At the PET-OMat-S (machine-learned potential) level, Na₂ZnSnS₄ (I4̄2m, #121) shows a volume of 26 Å³ per atom.
At the GGA-PBEsol level, SrNiGeN (P4/nmm, #129) shows a room-temperature resistivity of 40 uOhm cm.